Simulation summary

C vacancy near the interface of SiO2 on 4H-SiC(11-20), 3.8 Å into the 4H-SiC from interface 2, at a site bonded to 4 Si, Fermi level at the VBM of 4H-SiC, against graphite by HISS (remark: one site in one model; a nearby site is lower; a lower state of another sort isn't counted; not checked against measurements) → E^f (q = +1) 3.29 eV
CHCHCHCHCHCO_ads on rhodium (111) by RPBE//rev-vdW-DF2 (remark: the same calculation in rev-vdW-DF2 missed its lab check) → E_form (ref. CH4(g), H2O(g), H2(g)) 7.97 eV
SiF3 on the silicon-terminated (021) surface of C49-phase TiSi2 (lattice parameters a < c < b) by optB88-vdW//rev-vdW-DF2 (remark: the same calculation in rev-vdW-DF2 missed its lab check) → E_form (ref. HF(g), SiH4(g), H2(g)) -4.65 eV
NiAl(110) slab, Al/Ni-terminated, with adsorbed atomic C by r2SCAN+rVV10//rev-vdW-DF2 (remark: the same calculation in rev-vdW-DF2 missed its lab check) → formation energy (reference species: CH4(g), H2(g)) 2.08 eV
one F atom replacing one O atom in amorphous Ga-Zn oxide (Ga:Zn atomic ratio 1:5), site average, E_F at the conduction-band edge, referenced to ½F2 and ½O2 by HSE06 (relaxed in HSE06) (remark: a learned potential made the glass; not checked against measurements) → defect formation energy E^f[X^q] for q = +1 -0.49 eV
PF2 on Ni-terminated delta-Ni2Si(100) (axes b < a < c) by RPBE//rev-vdW-DF2 (remark: the same calculation in rev-vdW-DF2 missed its lab check) → E_form (ref. HF(g), PH3(g), H2(g)) -1.53 eV
self-trapped holes (a peroxide at charge +2) in amorphous In-Ga-Zn oxide (In:Ga:Zn = 2:1:3), on atoms within a few Å of an O site at the top of the valence band, originally bonded to Zn at 2.00 Å, Zn at 2.00 Å, Zn at 2.05 Å, In at 2.14 Å, Fermi level at the conduction band minimum, against the perfect film by HSE06 (relaxed in HSE06) (remark: a learned potential made the glass; not checked against measurements, and a related check on crystals missed; one site in one model) → defect formation energy E^f[X^q] for q = +2 2.87 eV
RuO(PhEt) adsorbed on Ru(0001), PhEt: ethylbenzene by optB88-vdW//rev-vdW-DF2 (remark: the same calculation in rev-vdW-DF2 missed its lab check) → formation energy taking Ru(s), CH4(g), H2O(g) and H2(g) as the reference states 6.37 eV